Simulation summary

Within r2SCAN+rVV10, ZnCl$_{2}$ on bare beta-Ga$_{2}$O$_{3}$(010) (0.73 intact molecules per nm²) (remark: the surface is metastable, as it has a lower form; at best metastable, as a reacted form is lower in r2SCAN+rVV10) is found to have a shortest bond from adsorbate Cl to surface Ga of 2.43 Å, a shortest bond from adsorbate Zn to surface O of 1.97 Å and a largest change in Zn-Cl bond length on adsorption of 0.164 Å.
Within r2SCAN+rVV10, TiCl$_{4}$ on GaN(0001) with 0.75 F per top Ga atom (0.95 intact molecules per nm²) (remark: partly dissociated, with a bond stretched by over 18%; the slab has an unscreened polarization field; a bond of the surface opens) is found to have a shortest bond from adsorbate Cl to surface Ga of 2.30 Å, a shortest bond from adsorbate Ti to surface F of 1.98 Å and a largest change in Ti-Cl bond length on adsorption of 0.432 Å.